compound; symmetry; system; method; result
SiGe; F-43m, No. 216; Si PKA, one 11.9 eV recoil event along [0.27 -0.77 1] in a 144-atom cell at 0 K, 4-fold coordinated by Ge, launched 48° from the vector to a bonded neighbour, initial line of flight passing 1.0 Å from the Si atom 3.8 Å ahead; r2SCAN molecular dynamics; "final N_vac(Ge) 0.00; final N_vac(Si) 1; number of displaced atoms remaining (interstitial, off-site or antisite) 1; N_repl (same-species replacements) 0.00; final displacement of the primary knock-on atom 4.7 Å"
Ge; Fd-3m; recoiling Ge atom, bonded to 4 Ge, 144-atom cell at 0 K, kicked about 3° off [110], 37° from pointing at a bonded neighbour, on a line that passes 0.2 Å from the Ge atom 4.0 Å ahead, one trajectory after a recoil of 32.6 eV; r2SCAN molecular dynamics; "final N_vac(Ge) 1; number of displaced atoms remaining (interstitial, off-site or antisite) 1; N_repl (same-species replacements) 1; final displacement of the primary knock-on atom 7.3 Å"